Simulation summary

8H-ZnS [P63mc]
functional: DFT-HSE06
calculated least direct gap: 3.44 eV
measured: band gap = 3.83 eV (8H)

RbCeCuTe4 [P4/nmm]
functional: r2SCAN+rVV10
formation energy: -0.99 eV per atom

Cs12Pb11CrBr24Cl12 [P-1]
functional: DFT-r2SCAN
remark: the magnetic order is undecided
largest atomic moment: 3.48 μB
magnetisation: 0.02 T
lead of parallel spins over the best other order: 0.0 meV per magnetic atom

HoPtSb [F-43m]
functional: DFT-r2SCAN
bulk modulus: 112 GPa

Pr2Mn4Co13 [R3m]
functional: DFT-r2SCAN
remark: 4f moments left out
magnetic moment: 1.78 μB per atom
measured: Pr2Mn4Co13 (phase not stated): saturation moment per atom = 1.26 μB (77 K)

Ni2Be [I4/mmm]
functional: DFT-r2SCAN
mean energy of a set of vacancies: 1.62 eV

alarsite (AlAsO4), start: r²SCAN
functional: G₀W₀@r2SCAN
least direct gap by G0W0 from r2SCAN: 8.08 eV
excess of the least direct gap over the band gap by G0W0 from r2SCAN: 0.07 eV

HfTi2 [P6/mmm], (11-21) surface
functional: DFT-r2SCAN
surface energy: 2.17 J/m²